Computed values

With r2SCAN meta-GGA, we obtain for zirconium ruthenium silicide (ZrRu2Si2) [#139] a shear modulus of 91 GPa and a Young's modulus E of 237 GPa. Calculations on vanadium arsenide (VAs) [#194] with r²SCAN+rVV10 yield a shear modulus of 82 GPa and a Young's modulus E of 198 GPa.